tetragonal MnNiGa4 (P4/mmm) / SCAN / mean density of states in a window of roughly ±0.2 eV centred on EF: 0.469 states/eV per atom / spin polarisation of the electronic states near the Fermi level: -12.92 % / max. atomic spin moment ms: 3.377 μB
tetragonal V3Se (I-42m), +4.5% [001] uniaxial strain, lateral dimensions fixed / HISS / theoretical energy gap: 0.00 eV